formula; case; functional; remark; result
V_O defect in the interface region of a-HfO2 on a-InGa3Zn2O8; at a depth of 2.6 Å in amorphous InGa3Zn2O8 from interface 2, with 1 Ga, 1 In and 1 Zn nearest neighbors; TASK; "one site in one model; one charge is only metastable; the glass itself may hold the carrier; not converged with the cell's size; a lower structure may be missing; the same calculation in HSE06 missed its lab check"; thermodynamic charge-state transition energy (+2/+1) measured from the valence band top of amorphous InGa3Zn2O8 2.92 eV
vacant O site with 2 N occupying 2 adjacent O sites, near the amorphous Al2O3/amorphous InGa3Zn2O8 interface; a-InGa3Zn2O8 side of interface 1, d = 0.3 Å; TASK; "one site in one model; includes a wider rearrangement of the stack; the same calculation in HSE06 missed its lab check"; thermodynamic charge-state transition energy (+3/0) measured from the valence band top of amorphous InGa3Zn2O8 1.11 eV